CaLa2Ga (P4mm) | PET-MAD-S 1.6 (machine-learned potential) | formation energy per atom: -0.26 eV per atom
Zn3NCl2I (Pm) | r2SCAN+rVV10 | formation energy per atom: -0.82 eV per atom
CuGaC4N4 (P-43m) | PET-OMAD-S (machine-learned potential) | formation energy per atom: 0.36 eV per atom
CaPdGa2Ge (I4mm) | RPA@r2SCAN (remark: doubtful: it includes the strain energy of another functional's geometry) | formation energy per atom: -0.60 eV per atom
BeAg2SiS4 (I-42m) | DFT (PBEsol) | formation energy per atom: -0.52 eV per atom
LiBeSb (P4/nmm) | PET-MAD-S 1.6 (machine-learned potential) | formation energy per atom: -0.02 eV per atom
HfZrSe2Te2 (P-3m1) | DFT-LDA | formation energy per atom: -1.08 eV per atom
Be2HgZnS4 (P3m1) | HSE06 hybrid DFT | formation energy per atom: -0.78 eV per atom
CsRbPdH4 (P-4n2) | optB86b-vdW | formation energy per atom: -0.30 eV per atom
Ba3SrIn4N4 (I4mm) | SG4 | formation energy per atom: -0.37 eV per atom
NaTlI2 (R3m) | r2SCAN meta-GGA | formation energy per atom: -1.18 eV per atom
ordered Zn0.75Hg0.25Te (R3m) | DFT-LDA (remark: doubtful: it includes the strain energy of another functional's geometry) | formation energy per atom: -0.18 eV per atom
Ag3Pt (I4/mmm) | r2SCAN meta-GGA | formation energy per atom: -0.01 eV per atom
SnHg2ZnTe4 (P-4m2) | DFT-LDA | formation energy per atom: -0.10 eV per atom
K3Nb2BiO9 (P-3m1) | HSE06 hybrid DFT | formation energy per atom: -2.07 eV per atom
CaYZn4 (Immm) | rev-vdW-DF2 | formation energy per atom: -0.37 eV per atom
Ba3CaH4N4 (I4mm) | PBEsol+D3 | formation energy per atom: -0.95 eV per atom
costibite (cobalt antimony sulfide) | DFT (PBEsol) | formation energy per atom: -0.46 eV per atom
TeSe3O (P1) | MACE-MPA-0 (machine-learned potential) | formation energy per atom: -0.28 eV per atom
PtNiAl2 (P4/mmm) | HSE06 hybrid DFT (remark: doubtful: it includes the strain energy of another functional's geometry) | formation energy per atom: -0.91 eV per atom
CsK2Au3Br6 (C2/m) | MS-B86bl (remark: doubtful: it includes the strain energy of another functional's geometry) | formation energy per atom: -0.96 eV per atom
GaO (I4/mmm) | HSE06 hybrid DFT (remark: doubtful: it includes the strain energy of another functional's geometry) | formation energy per atom: -1.62 eV per atom
Fe5S4 (I4/m) | DFT (PBEsol) | formation energy per atom: -0.47 eV per atom
In5PN2Sb2 (C2/m) | HSE06 hybrid DFT | formation energy per atom: 0.32 eV per atom